Computed values

1. Ag2Zn2In2Se5S in P1: r2SCAN meta-GGA formation energy -0.6 eV/atom
2. Mg6SiAl in P4/mmm, #123: mBEEF formation energy 0.0 eV/atom